## Cr₃GaSe₈Ti (R3m, rhombohedral), neutral selenium monovacancy (next to 3 Cr), supercell size: 26 atoms
r2SCAN meta-GGA results
mean radial displacement of the defect's first coordination shell (positive outward): 0.081 angstrom
maximum host-atom displacement: 0.081 angstrom

## Cr3Si-type AlMo₃
HSE06 hybrid DFT results
density of states N(E) averaged over approximately EF ± 0.4 eV: 0.371 states/eV per atom

## MoTe₈V₂W (P3m1, trigonal), neutral vanadium monovacancy (site 1 of 2), supercell size: 48 atoms
rVV10 results
remark: doubtful: the moment doesn't fit the electron count, so bands are partly filled on this k-mesh
net magnetic moment of the simulation cell (spin only): 4.853 μB
largest single-site spin moment (m_max): 1.046 μB

## Ag₇AlAu₃ (P3, trigonal), neutral silver antisite on the gold site, supercell size: 33 atoms
r2SCAN meta-GGA results
density of states N(E) averaged over approximately EF ± 0.4 eV: 0.268 states/eV per atom

## Co₂Cu₅(112̄0) (R3̄m, rhombohedral), t_film = 6.2 Å
r2SCAN meta-GGA results
E_surf: 2.04 J m⁻²

## Al₁₀NiPtTi₂ (I4/mmm, tetragonal)
r2SCAN+rVV10 results
volume: 15.7 Å³/atom

## Sc2Ge (P4/nmm), (001) surface, 14.8 Å film
r2SCAN meta-GGA results
E_surf: 0.99 J m⁻²

## face-centered tetragonal indium, substitutional lithium impurity, substitution level 1/32
PET-OMat-S (machine-learned potential) results
substitution energy: -0.55 eV

## Cu₂KNaTe₂ (P3̄m1, trigonal)
HISS results
computed bandgap energy: 2.06 eV

## W2V2S7Se (P3m1), neutral V-on-W antisite (site 2 of 2), 36-atom cell
DFT (PBEsol) results
density of states N(E) averaged over approximately EF ± 0.4 eV: 0.360 states/eV per atom
spin polarization near the Fermi level: -9.19 %
net magnetic moment of the simulation cell (spin only): 4.537 μB
largest single-site spin moment (m_max): 0.895 μB

## ordered PbSe₀.₂₅Te₀.₇₅ (Pm, monoclinic), neutral selenium antisite on the tellurium site (site 1 of 3), supercell size: 32 atoms
TM results
computed width of the largest electronic gap close to EF: 0.296 eV
computed HOMO-LUMO energy gap ΔEHL: 0.296 eV

## Al₃As₂InSb₂(112̄0) (R3m, rhombohedral), t_film = 4.3 Å
HSE06 hybrid DFT results
E_vac − E_CBM: 3.49 eV

## MgMoPd₆ (P4/mmm, tetragonal), neutral magnesium monovacancy, supercell size: 32 atoms
HISS results
density of states N(E) averaged over approximately EF ± 0.4 eV: 0.311 states/eV per atom

## digallium pentatelluride (C2/m, monoclinic)
rVV10 results
volume: 33.0 Å³/atom

## BrH₃O (R3m, rhombohedral)
HSE06+D3 results
volume: 13.7 Å³/atom

## MnPd₁₀(001) (C2/m, monoclinic), t_film = 17.7 Å
DFT (PBEsol) results
mean NN distance: 2.675 angstrom
film thickness t from the outermost nuclear positions: 16.79 angstrom
closest atom–atom distance: 2.556 angstrom

## Hf₂N₃NbZr(112̄0) (R3m, rhombohedral), t_film = 4.8 Å
DFT (PBEsol) results
E_surf: 2.43 J m⁻²

## Cu₄P₂Sc (R3̄m, rhombohedral)
HSE06 hybrid DFT results
remark: doubtful: it includes the strain energy of another functional's geometry
E_f: -0.53 eV per atom

## Si₄Y₃Zn₂ (C2/m, monoclinic)
DFT (PBEsol) results
Debye temperature from elastic constants: 473.1 K

## LaZrN2 (R-3m), Mo substituting for Zr, 1 in 7
PET-OMat-S (machine-learned potential) results
substitution energy: 3.53 eV

## Co₄Ni₅(001) (I4/mmm, tetragonal), t_film = 3.5 Å
HSE06 hybrid DFT results
remark: doubtful: it includes the strain energy of another functional's geometry
E_surf: 1.58 J m⁻²

## HfNbTa (P3m1, trigonal), titanium-for-niobium substitution, substitution level 1/9
DFT (PBEsol) results
density of states N(E) averaged over approximately EF ± 0.4 eV: 1.259 states/eV per atom

## CdGeHgSe₄ (I4̄, tetragonal)
WC results
volume: 25.4 Å³/atom

## PtRh₃(0001) (P6₃/mmc, hexagonal), t_film = 6.6 Å
TASK results
density of states N(E) averaged over approximately EF ± 0.2 eV: 1.687 states/eV per atom

## V2ZnN (P63/mmc), (10-10) surface, 12.4 Å film
r2SCAN meta-GGA results
E_surf: 2.61 J m⁻²

## FeGeSc(100) (I4/mmm, tetragonal), t_film = 7.8 Å
DFT (PBEsol) results
net magnetization: 0.26 μB/atom

## CdSTe₃Zn₃ (Pmm2, orthorhombic), bismuth-for-tellurium substitution (next to 2 Cd and 2 Zn), substitution level 1/12
r2SCAN meta-GGA results
unit-cell parameter a: 4.194 angstrom
length of lattice vector b: 8.688 angstrom
length of lattice vector c: 6.051 angstrom
average bond length at the dopant site (4 nearest neighbors): 2.780 angstrom
per-atom volume change ΔV/V0: 0.081 %

## Ni₂PtRh(110) (P4mm, tetragonal), t_film = 5.7 Å
r2SCAN meta-GGA results
net magnetization: 0.74 μB/atom

## MAX-phase CGaTa₂, mercury-for-gallium substitution, substitution level 1/8
N12 results
density of states N(E) averaged over approximately EF ± 0.4 eV: 0.358 states/eV per atom

## iron(II,III) oxide (Amm2, orthorhombic)
r2SCAN meta-GGA results
density of states N(E) averaged over approximately EF ± 0.4 eV: 0.297 states/eV per atom
largest single-site spin moment (m_max): 3.804 μB
measured: Fe3O4 (Fd-3m): ordered moment 3.82 μB (for Fe, A site, polarized neutron diffraction)

## fluorite-type platinum dialuminide (Fm3̄m, cubic)
HSE12 results
density of states N(E) averaged over approximately EF ± 0.4 eV: 0.322 states/eV per atom

## Ag₃AuLa₄ (Pm, monoclinic)
SevenNet-l3i5 (machine-learned potential) results
B0: 52 GPa